Simulation summary

- WAl5 (P-1, No. 2): GGA-PBEsol density of states N(E) averaged over approximately EF ± 0.4 eV 0.262 states/eV per atom
- Sc3Cu2Al7 (C2/m, No. 12), substitutional Si impurity at the Al site (Si(Al)) (6-fold site), sublattice concentration 1/21: GGA-PBEsol density of states N(E) averaged over approximately EF ± 0.4 eV 0.397 states/eV per atom
- Ti2NbAl9 (Immm, No. 71): r²SCAN density of states N(E) averaged over approximately EF ± 0.4 eV 0.343 states/eV per atom
- Ni3Sn (I4/mmm, No. 139): r2SCAN+SOC density of states N(E) averaged over approximately EF ± 0.4 eV 0.892 states/eV per atom
- Pt7PdGe3Si5 (Pm, No. 6), neutral missing Ge atom (v(Ge)) (next to 2 Ge, 2 Pd and 4 Pt), 32-site supercell: rev-vdW-DF2 density of states N(E) averaged over approximately EF ± 0.4 eV 0.253 states/eV per atom
- AuAg2 (P-62m, No. 189), substitutional Pd impurity at the Au site (Pd(Au)) (site 1 of 2), sublattice concentration 1/9: r2SCAN-L density of states N(E) averaged over approximately EF ± 0.4 eV 0.278 states/eV per atom
- Ba3ScSn2O9 (P-3m1, No. 164): HSE density of states N(E) averaged over approximately EF ± 0.4 eV 0.528 states/eV per atom
- α-titanium(III) oxide: N12-SX density of states N(E) averaged over approximately EF ± 0.4 eV 0.114 states/eV per atom
- Ba5In2Sn (Fmmm, No. 69), substitutional Ga impurity at the Sn site (Ga(Sn)), sublattice concentration 1/4: r²SCAN density of states N(E) averaged over approximately EF ± 0.4 eV 0.980 states/eV per atom
- Ca2Mg3La (P4/mmm, No. 123): OFR2 density of states N(E) averaged over approximately EF ± 0.4 eV 0.954 states/eV per atom
- Mo2RuAl5 (P4/mmm, No. 123), neutral missing Ru atom (v(Ru)), 32-site supercell: HSE density of states N(E) averaged over approximately EF ± 0.4 eV 0.468 states/eV per atom
- AlGa7B16 (P6/mmm, No. 191): GGA-PBEsol density of states N(E) averaged over approximately EF ± 0.4 eV 0.155 states/eV per atom
- TaPd (P4/nmm), As substituting for Pd, 1 in 16: r²SCAN density of states N(E) averaged over approximately EF ± 0.4 eV 0.631 states/eV per atom
- HfZrGe2 (R-3m, No. 166), neutral missing Ge atom (v(Ge)), 52-site supercell: GGA-PBEsol density of states N(E) averaged over approximately EF ± 0.4 eV 0.299 states/eV per atom
- ZrTa4C3 (P63/mmc), Sn substituting for Ta (6-fold site), 12.5% Sn: DFT-LDA density of states N(E) averaged over approximately EF ± 0.4 eV 0.538 states/eV per atom
- Mn2FeAl (F-43m), neutral Al-on-Mn antisite (next to 4 Fe and 4 Mn), 32-atom cell: r2SCAN+rVV10 density of states N(E) averaged over approximately EF ± 0.4 eV 0.843 states/eV per atom, spin polarization ratio near the Fermi energy -46.71 %
- SrIrIn6 (Pmma, No. 51), neutral antisite Sr on the In sublattice (Sr(In)) (site 1 of 5), 32-site supercell: HISS density of states N(E) averaged over approximately EF ± 0.4 eV 0.253 states/eV per atom
- MoNi5 (Cmmm, No. 65), substitutional Pt impurity at the Ni site (Pt(Ni)) (site 3 of 3), sublattice concentration 1/30: GGA-PBEsol density of states N(E) averaged over approximately EF ± 0.4 eV 1.061 states/eV per atom
- FeNi5Pt8In2 (Fmmm): GGA-PBEsol density of states N(E) averaged over approximately EF ± 0.4 eV 0.981 states/eV per atom, spin polarization ratio near the Fermi energy -35.76 %, largest on-site spin moment 3.127 Bohr magnetons, E_mix (ref. Fe3Pt4In and Ni3Pt4In, both Pmmm) -26.16 meV atom⁻¹
- La2PdCuGe2 (P-6m2, No. 187), neutral missing Cu atom (v(Cu)), 24-site supercell: optB88-vdW density of states N(E) averaged over approximately EF ± 0.4 eV 0.654 states/eV per atom
- HfCrCo (Amm2, No. 38): GGA-PBEsol density of states N(E) averaged over approximately EF ± 0.4 eV 1.121 states/eV per atom
- YRh3B2 (P6/mmm, No. 191), substitutional Al impurity at the B site (Al(B)), sublattice concentration 1/12: GGA-PBEsol density of states N(E) averaged over approximately EF ± 0.4 eV 0.376 states/eV per atom
- 2H-niobium disulfide, substitutional Bi impurity at the S site (Bi(S)), sublattice concentration 1/16: HSE (remark: doubtful: the cells may differ in a second way, such as a distortion that only some of them made, so their differences needn't come from the stated change) density of states N(E) averaged over approximately EF ± 0.4 eV 0.409 states/eV per atom
- Nb7S12 (C2/m, No. 12): r2SCAN+D3(BJ) density of states N(E) averaged over approximately EF ± 0.4 eV 0.520 states/eV per atom